Simulation summary

## GaAs (F-43m), As vacancy at an APB lying on the (110) plane, with an in-plane translation away from the ideal structure, q = +1
PBEsol on rescaled r²SCAN geometries (VASP) results
remark: not checked against measurements; the reference site may not be converged
segregation energy at the site closest to the fault plane (negative = bound): -0.750 eV